DFT results

* orthorhombic Pd7Se4 (space group P2_12_12), (001) facet: DFT-r2SCAN vacuum work function 5.10 eV
* rhombohedral Ti3Os5Ge2 (space group R-3m), (01-12) facet: DFT-r2SCAN (remark: may be polar) E_surf 3.05 J m⁻²
* orthorhombic B3ON2F (space group Pnma): DD-r2SCANH theoretical band-gap energy 8.31 eV
* tetragonal Ta3Re2 (space group I4/mmm): revTPSS mass density 18.71 g/cm³, DOS at the Fermi level 0.25 per eV per atom